r2SCAN+rVV10 gives Mo(NMe2)4 adsorbed on hydroxylated monoclinic HfO2(-111), with 2.3 terminal OH and 2.3 bridging OH per nm² (molecular adsorbate, areal density 0.76 nm⁻²) (remark: not checked against measurements; not fully relaxed) an adsorption energy, negative when adsorption is favourable of -1.91 eV.
r2SCAN+rVV10//rev-vdW-DF2 predicts that Hdmap adsorbed on Al-terminated θ-CuAl2(001) (Hdmap: 1-dimethylamino-2-propanol) (remark: the same calculation in rev-vdW-DF2 missed its lab check) has a surface binding energy of the adsorbate, E_b (negative if bound) of -1.40 eV and a formation energy (gas-phase reference states: CH₄, H₂O, NH₃, H₂) of 3.68 eV.